Simulation summary

[DFT (r2SCAN)] Ga3Hf3Ta2 in P6_3/mcm, no. 193: nearest-neighbour spacing d(Ta–Ta) = 2.72 angstrom, nearest-neighbour bond length d(Hf–Ga) = 2.73 angstrom
[r2SCAN+rVV10] AgTe3Ti in P2_1/m, no. 11: nearest-neighbour bond length d(Ag–Te) = 2.74 angstrom, nearest-neighbour bond length d(Ti–Te) = 2.74 angstrom
[DFT (r2SCAN)] EuSiZn in P6_3/mmc, no. 194: nearest-neighbour bond length d(Zn–Si) = 2.43 angstrom, nearest-neighbour bond length d(Eu–Zn) = 3.25 angstrom
[r2SCAN+rVV10] AgTa4Te8 in R-3m, no. 166: nearest-neighbour bond length d(Ta–Te) = 2.79 angstrom, nearest-neighbour bond length d(Ag–Te) = 2.93 angstrom
[DFT (r2SCAN)] Mn3RuRh12 in P4/mmm: nearest-neighbour spacing d(Rh–Rh) = 2.67 angstrom, nearest-neighbour bond length d(Ru–Rh) = 2.67 angstrom, nearest-neighbour bond length d(Mn–Rh) = 2.68 angstrom
[DFT (r2SCAN)] Nb4GaC2Sb in P-6m2: nearest-neighbour bond length d(Nb–C) = 2.21 angstrom, nearest-neighbour bond length d(Nb–Ga) = 2.82 angstrom, nearest-neighbour bond length d(Nb–Sb) = 2.89 angstrom
[DFT (r2SCAN)] GaPd3Sr3 in C2/m, no. 12: nearest-neighbour bond length d(Pd–Ga) = 2.54 angstrom, nearest-neighbour spacing d(Pd–Pd) = 2.76 angstrom, nearest-neighbour bond length d(Sr–Pd) = 3.11 angstrom
[DFT (r2SCAN)] InSn4S5 in I4/m: nearest-neighbour bond length d(Sn–S) = 2.80 angstrom, nearest-neighbour bond length d(In–S) = 2.83 angstrom